When zinc-blende ZnS (F-43m) (-1% uniaxial strain along [110]) is calculated with PBEsol on HSE06 bands + SOC, the mean mobility of electrons over crystal directions at 300 K is 465.3 cm2/V·s, the electron mobility parallel to the applied stress at 300 K is 454.7 cm2/V·s, the mean electron mobility transverse to the applied stress at 300 K is 470.6 cm2/V·s, the directionally averaged hole mobility at 300 K is 61.01 cm2/V·s, the longitudinal hole mobility μ_h (along the stress, T = 300 K) is 103.9 cm2/V·s and the 300 K mobility of holes averaged over directions perpendicular to the stress is 39.55 cm2/V·s. Experimentally, unstrained ZnS (cubic, F-43m) has a hole mobility of 0.001 m²/(V s) (298 K). Experimentally, unstrained ZnS (sphalerite, F-43m) has an electron mobility of 180 cm²/(V s) (298 K). We ran PBEsol on HSE06 bands + SOC on cubic MgO (magnesium monoxide) (Fm3̄m) (under +2.25% shear between [001] and [110]) and found that its mean mobility of electrons over crystal directions at 300 K is 294.9 cm2/V·s. Measurements on unstrained MgO (rocksalt, Fm-3m) find an electron mobility of 10 cm²/(V s) (300 K, Hall mobility). When zinc-blende gallium monoarsenide (F4̄3m) is calculated with PBEsol on HSE06 bands + SOC, the mean mobility of electrons over crystal directions at 300 K is 9045 cm2/V·s, the electron mobility at 300 K averaged over directions in the strained plane is 9045 cm2/V·s, the cross-plane electron mobility (normal to the strained plane, 300 K) is 9045 cm2/V·s, the directionally averaged hole mobility at 300 K is 404.6 cm2/V·s, the μ_p (∥ strained plane, avg., 300 K) is 404.6 cm2/V·s and the μ_h (300 K, perpendicular to the strained plane) is 404.6 cm2/V·s. In experiments on it, the electron mobility is 8500 cm²/(V s) (ZnS type) and the hole mobility is 400 cm²/(V s) (zincblende, 300 K, pure). We ran PBEsol on HSE06 bands + SOC on InBN2 (P-4m2) (+1% biaxial strain in the (110) plane) and found that its mean mobility of electrons over crystal directions at 300 K is 714.3 cm2/V·s, its electron mobility at 300 K averaged over directions in the strained plane is 706.8 cm2/V·s, its cross-plane electron mobility (normal to the strained plane, 300 K) is 729.4 cm2/V·s, its directionally averaged hole mobility at 300 K is 117.0 cm2/V·s, its μ_p (∥ strained plane, avg., 300 K) is 89.08 cm2/V·s and its μ_h (300 K, perpendicular to the strained plane) is 172.9 cm2/V·s. When zinc-blende cadmium(II) telluride (F4̄3m) ((001) in-plane biaxial strain of +0.5%) is calculated with PBEsol on HSE06 bands + SOC, the mean mobility of electrons over crystal directions at 300 K is 1292 cm2/V·s, the electron mobility at 300 K averaged over directions in the strained plane is 1290 cm2/V·s, the cross-plane electron mobility (normal to the strained plane, 300 K) is 1295 cm2/V·s, the directionally averaged hole mobility at 300 K is 101.8 cm2/V·s, the μ_p (∥ strained plane, avg., 300 K) is 97.58 cm2/V·s and the μ_h (300 K, perpendicular to the strained plane) is 110.1 cm2/V·s. Measurements on CdTe (F-43m) find an electron mobility of 1050 cm²/(V s) (300 K, undoped). Measurements on unstrained CdTe (F-43m) find a hole mobility of 100 cm²/(V s) (maximum value). When rhombohedral RbBiS₂ (R3̄m) is calculated with PBEsol on HSE06 bands + SOC, the mean mobility of electrons over crystal directions at 300 K is 67.49 cm2/V·s, the μ_e in the basal plane at 300 K is 90.47 cm2/V·s and the μ_e along c at 300 K is 21.54 cm2/V·s. When antiperovskite Sr₃NSb (Pm3̄m) ((111) in-plane biaxial strain of +1.6%) is calculated with PBEsol on HSE06 bands + SOC, the mean mobility of electrons over crystal directions at 300 K is 126.9 cm2/V·s, the electron mobility at 300 K averaged over directions in the strained plane is 126.4 cm2/V·s, the cross-plane electron mobility (normal to the strained plane, 300 K) is 128.0 cm2/V·s, the directionally averaged hole mobility at 300 K is 138.1 cm2/V·s, the μ_p (∥ strained plane, avg., 300 K) is 123.2 cm2/V·s and the μ_h (300 K, perpendicular to the strained plane) is 168.0 cm2/V·s. When hexagonal BN (boron nitride) (P6̄m2) is calculated with PBEsol on HSE06 bands + SOC, the mean mobility of electrons over crystal directions at 300 K is 35.35 cm2/V·s, the μ_e in the basal plane at 300 K is 50.94 cm2/V·s, the μ_e along c at 300 K is 4.183 cm2/V·s, the directionally averaged hole mobility at 300 K is 92.44 cm2/V·s, the 300 K ab-plane hole mobility μ_h is 134.4 cm2/V·s and the μ_h along c at 300 K is 8.573 cm2/V·s. In the lab, BN (cubic, F-43m) shows a hole mobility of 500 cm²/(V s) (300 K) and a hole mobility of 500 cm²/(V s) (5e+18 carriers per cm³, Hall mobility, p-type). In the lab, BN (zincblende, F-43m) shows an electron mobility of 200 cm²/(V s) (n-type, highest achieved, donor density 6e16 cm-3).